Q: What does DFT-HSE06 give for interstitial Hf (Hf_i) in monoclinic HfO2 (spin magnetic moments of 0 and 1 μB in charge states +4 and +3, respectively) (remark: an unsure charge correction; the host also self-traps holes; such values missed their lab check)?
A: The emission bandwidth at 0 K for hole capture by a center of charge +3 is 0.49 eV.

Q: What does DFT-HSE06 give for a N vacancy (V_N) in β-Si3N4 in #176 (nitrogen site having 3 silicon neighbours, mean distance 1.73 Å, excess of spin-up over spin-down worth 0 μB at charge +3 and 1 μB at charge +2) (remark: one charge is never the lowest (negative U); such values missed their lab check)?
A: The emission linewidth at 0 K for electron capture by the +3 charge state is 0.63 eV.

Task: estimate the HISS result for Fe incorporated on the Ga sublattice (Fe_Ga) in hexagonal GaN (spin magnetic moments of 5 and 4 μB in charge states 0 and -1, respectively) (remark: this level is far from its measurements; such values missed their lab check).
Answer: emission linewidth at 0 K for electron capture by the 0 charge state 0.50 eV and emission bandwidth at 0 K for hole capture by a center of charge -1 0.50 eV

Q: What does DD-r2SCAN give for Ni incorporated on the Si sublattice (Ni_Si) in 4H-SiC (at a hexagonal (h) Si lattice site, total spin moment 1 μB in the +1 charge state and 2 μB in the 0 charge state) (remark: such values missed their lab check)?
A: The emission linewidth at 0 K for electron capture by the +1 charge state is 0.36 eV.

Q: What does HISS give for a pair made of F in an interstitial position and a substitutional Au atom (F_i–Au_Si) in c-Si (spin magnetic moments of 0 and 1 μB in charge states +2 and +1, respectively) (remark: it has rearranged away from the named sites; such values missed their lab check)?
A: The emission linewidth at 0 K for electron capture by the +2 charge state is 0.09 eV.